DFT results

Formula; Space group; Theory; Remark; Magnetization M [μ_B/atom]
ZrTb2Se5; No. 62; r2SCAN meta-GGA; 4f moments left out; 0.0